First-principles data

When Al2 Ta1 Ti1 (I4/mmm) is calculated with DFT (r2SCAN), the resistivity–mean free path product in the basal plane is 10.96 10⁻¹⁶ Ω m² and the c-axis resistivity scaling figure of merit (ρ_0λ) is 11.59 10⁻¹⁶ Ω m².

When CaC2-type YC2 ([001] axis strained by -3%, remaining dimensions unchanged) is calculated with DFT (r2SCAN), the resistivity–mean free path product in the basal plane is 12.61 10⁻¹⁶ Ω m², the c-axis resistivity scaling figure of merit (ρ_0λ) is 7.604 10⁻¹⁶ Ω m², the total energy per atom referenced to zero strain is 21.17 meV/atom and the axial stress under uniaxial loading (tensile positive) is -17.43 GPa.

We ran DFT-PBEsol on WC-type MoP and found that its resistivity–mean free path product in the basal plane is 12.49 10⁻¹⁶ Ω m² and its c-axis resistivity scaling figure of merit (ρ_0λ) is 9.007 10⁻¹⁶ Ω m².

We ran DFT (r2SCAN) on TaTiC (P3m1) and found that its resistivity–mean free path product in the basal plane is 8.659 10⁻¹⁶ Ω m² and its c-axis resistivity scaling figure of merit (ρ_0λ) is 7.781 10⁻¹⁶ Ω m².

We ran vdW-DF-cx on hexagonal VB2 and found that its resistivity–mean free path product in the basal plane is 7.772 10⁻¹⁶ Ω m² and its c-axis resistivity scaling figure of merit (ρ_0λ) is 6.354 10⁻¹⁶ Ω m².

When Ge1 Ru1 Si1 (P4/nmm) is calculated with DFT-PBEsol, the resistivity–mean free path product in the basal plane is 26.14 10⁻¹⁶ Ω m², the c-axis resistivity scaling figure of merit (ρ_0λ) is 20.85 10⁻¹⁶ Ω m², the isotropic Poisson ratio (VRH) is 0.283, the isotropic aggregate V_P is 6.095 km/s, the transverse sound velocity v_t of the polycrystalline aggregate is 3.351 km/s and the elastic Debye temperature θ_D is 451.0 K.

When hcp Li ([0001] axis strained by +3%, remaining dimensions unchanged) is calculated with DFT-PBE, the resistivity–mean free path product in the basal plane is 9.303 10⁻¹⁶ Ω m² and the c-axis resistivity scaling figure of merit (ρ_0λ) is 10.79 10⁻¹⁶ Ω m².

We ran DFT-PBEsol on Al2 Hf1 (I4/mmm) (with the lattice vectors of TiAl2) and found that its resistivity–mean free path product in the basal plane is 11.71 10⁻¹⁶ Ω m² and its c-axis resistivity scaling figure of merit (ρ_0λ) is 11.71 10⁻¹⁶ Ω m².

We ran DFT-PBEsol on O3-NaTiO2 (R-3m) and found that its resistivity–mean free path product in the basal plane is 8.271 10⁻¹⁶ Ω m² and its c-axis resistivity scaling figure of merit (ρ_0λ) is 203.0 10⁻¹⁶ Ω m².

When Cu3Au-type ZrIr3 ((001) biaxial strain, ε = -1.5%) is calculated with DFT-PBEsol, the resistivity–mean free path product in the basal plane is 7.596 10⁻¹⁶ Ω m², the c-axis resistivity scaling figure of merit (ρ_0λ) is 8.252 10⁻¹⁶ Ω m², the total energy per atom referenced to zero strain is 9.555 meV/atom and the average of the two in-plane principal stresses (tension taken as positive) is -6.952 GPa.

We ran DFT-PBEsol on δ1-MoN and found that its resistivity–mean free path product in the basal plane is 6.115 10⁻¹⁶ Ω m² and its c-axis resistivity scaling figure of merit (ρ_0λ) is 4.567 10⁻¹⁶ Ω m².

We ran DFT (r2SCAN) on Rb (Im-3m) (-0.8% biaxial strain in the (001) plane) and found that its resistivity–mean free path product in the basal plane is 26.55 10⁻¹⁶ Ω m² and its c-axis resistivity scaling figure of merit (ρ_0λ) is 26.56 10⁻¹⁶ Ω m².

We ran DFT-PBEsol on C2 Mo1 Ti1 (P-3m1) and found that its resistivity–mean free path product in the basal plane is 10.69 10⁻¹⁶ Ω m² and its c-axis resistivity scaling figure of merit (ρ_0λ) is 13.20 10⁻¹⁶ Ω m².

We ran DFT-PBE on EuGe2-type CaSi2 (P-3m1) and found that its resistivity–mean free path product in the basal plane is 30.22 10⁻¹⁶ Ω m² and its c-axis resistivity scaling figure of merit (ρ_0λ) is 53.92 10⁻¹⁶ Ω m².

We ran DFT-PBEsol on 4H-Ag (P63/mmc) and found that its resistivity–mean free path product in the basal plane is 8.315 10⁻¹⁶ Ω m² and its c-axis resistivity scaling figure of merit (ρ_0λ) is 8.743 10⁻¹⁶ Ω m².

We ran DFT (LDA) on C2 Ta1 Ti1 (P4/mmm) and found that its resistivity–mean free path product in the basal plane is 9.404 10⁻¹⁶ Ω m² and its c-axis resistivity scaling figure of merit (ρ_0λ) is 9.399 10⁻¹⁶ Ω m².

When fcc Au ((001) biaxial strain, ε = +1%) is calculated with DFT (r2SCAN), the resistivity–mean free path product in the basal plane is 8.537 10⁻¹⁶ Ω m², the c-axis resistivity scaling figure of merit (ρ_0λ) is 8.647 10⁻¹⁶ Ω m² and the average of the two in-plane principal stresses (tension taken as positive) is 0.033 GPa.

When C3 Hf1 Ta2 (I4/mmm) is calculated with DFT-PBEsol, the resistivity–mean free path product in the basal plane is 9.370 10⁻¹⁶ Ω m², the c-axis resistivity scaling figure of merit (ρ_0λ) is 8.716 10⁻¹⁶ Ω m², the isotropic Poisson ratio (VRH) is 0.211, the isotropic aggregate V_P is 6.580 km/s, the transverse sound velocity v_t of the polycrystalline aggregate is 3.983 km/s and the elastic Debye temperature θ_D is 584.0 K.

When C2 Mo1 Ti1 V1 (R3m) is calculated with DFT-PBEsol, the resistivity–mean free path product in the basal plane is 13.90 10⁻¹⁶ Ω m², the c-axis resistivity scaling figure of merit (ρ_0λ) is 13.00 10⁻¹⁶ Ω m², the isotropic Poisson ratio (VRH) is 0.260, the isotropic aggregate V_P is 8.091 km/s, the transverse sound velocity v_t of the polycrystalline aggregate is 4.610 km/s and the elastic Debye temperature θ_D is 688.2 K.

We ran DFT (r2SCAN) on C1 Nb2 (P-3m1) and found that its resistivity–mean free path product in the basal plane is 26.96 10⁻¹⁶ Ω m² and its c-axis resistivity scaling figure of merit (ρ_0λ) is 22.88 10⁻¹⁶ Ω m².

When Ag1 Ti2 (I4/mmm) ((001) biaxial strain, ε = +1.5%) is calculated with DFT (r2SCAN), the resistivity–mean free path product in the basal plane is 18.75 10⁻¹⁶ Ω m², the c-axis resistivity scaling figure of merit (ρ_0λ) is 12.35 10⁻¹⁶ Ω m², the total energy per atom referenced to zero strain is 1.605 meV/atom and the average of the two in-plane principal stresses (tension taken as positive) is 1.381 GPa.

We ran DFT-PBEsol on HfNbC2 (P4/mmm) (on the lattice of TaNbC2) and found that its resistivity–mean free path product in the basal plane is 10.12 10⁻¹⁶ Ω m² and its c-axis resistivity scaling figure of merit (ρ_0λ) is 8.696 10⁻¹⁶ Ω m².

We ran DFT-PBEsol on Pt1 Ru5 (R32) and found that its resistivity–mean free path product in the basal plane is 9.114 10⁻¹⁶ Ω m², its c-axis resistivity scaling figure of merit (ρ_0λ) is 5.466 10⁻¹⁶ Ω m², its isotropic Poisson ratio (VRH) is 0.270, its isotropic aggregate V_P is 6.408 km/s, its transverse sound velocity v_t of the polycrystalline aggregate is 3.595 km/s and its elastic Debye temperature θ_D is 499.4 K.

When AlB2-type MgB2 is calculated with DFT (r2SCAN), the resistivity–mean free path product in the basal plane is 8.610 10⁻¹⁶ Ω m² and the c-axis resistivity scaling figure of merit (ρ_0λ) is 10.93 10⁻¹⁶ Ω m².

We ran DFT (r2SCAN) on gamma-MoC (P-6m2) (at 5 GPa) and found that its resistivity–mean free path product in the basal plane is 15.95 10⁻¹⁶ Ω m² and its c-axis resistivity scaling figure of merit (ρ_0λ) is 19.83 10⁻¹⁶ Ω m².

When hexagonal TaB2 (at a pressure of 2 GPa) is calculated with DFT (r2SCAN), the resistivity–mean free path product in the basal plane is 5.799 10⁻¹⁶ Ω m² and the c-axis resistivity scaling figure of merit (ρ_0λ) is 5.516 10⁻¹⁶ Ω m².

When Hf1 N2 Ta1 (P-6m2) (with the lattice vectors of HfMoN2) is calculated with DFT-PBEsol, the resistivity–mean free path product in the basal plane is 18.85 10⁻¹⁶ Ω m² and the c-axis resistivity scaling figure of merit (ρ_0λ) is 8.284 10⁻¹⁶ Ω m².

We ran DFT (r2SCAN) on B2 ScAg (Pm-3m) (uniaxial [001] strain of +2%) and found that its resistivity–mean free path product in the basal plane is 10.35 10⁻¹⁶ Ω m², its c-axis resistivity scaling figure of merit (ρ_0λ) is 9.603 10⁻¹⁶ Ω m², its total energy per atom referenced to zero strain is 1.420 meV/atom and its axial stress under uniaxial loading (tensile positive) is 1.173 GPa.

We ran DFT (r2SCAN) on fluorite-type NiSi2 (uniaxial [001] strain of -1.5%) and found that its resistivity–mean free path product in the basal plane is 13.62 10⁻¹⁶ Ω m², its c-axis resistivity scaling figure of merit (ρ_0λ) is 15.01 10⁻¹⁶ Ω m², its total energy per atom referenced to zero strain is 1.006 meV/atom and its axial stress under uniaxial loading (tensile positive) is -1.453 GPa.

When Hf1 Si1 W1 (I4mm) is calculated with DFT (r2SCAN), the resistivity–mean free path product in the basal plane is 20.40 10⁻¹⁶ Ω m² and the c-axis resistivity scaling figure of merit (ρ_0λ) is 22.47 10⁻¹⁶ Ω m².

We ran DFT-PBEsol on Au1 Hf2 (I4/mmm) ((001) biaxial strain, ε = +2.4%) and found that its resistivity–mean free path product in the basal plane is 18.80 10⁻¹⁶ Ω m², its c-axis resistivity scaling figure of merit (ρ_0λ) is 24.44 10⁻¹⁶ Ω m², its total energy per atom referenced to zero strain is 9.834 meV/atom and its average of the two in-plane principal stresses (tension taken as positive) is 3.138 GPa.

We ran DFT-PBEsol on TiAl3-type InPd3 (I4/mmm) and found that its resistivity–mean free path product in the basal plane is 12.72 10⁻¹⁶ Ω m² and its c-axis resistivity scaling figure of merit (ρ_0λ) is 9.059 10⁻¹⁶ Ω m².